DFT results

| Crystal | Case | Functional | H–H bond length in the adsorbate [Å] |
|---|---|---|---|
| H2 on Ir(111) with 2.5 preadsorbed MeCp ligands per nm² | 1.61 nm² cell | rev-vdW-DF2 | 0.75 |
| H2_ad on the mixed Ni–Si termination of NiSi(111) already covered by Si adatoms at an areal density of 10.4 nm⁻² | 1.16 nm² cell | rev-vdW-DF2 | 0.75 |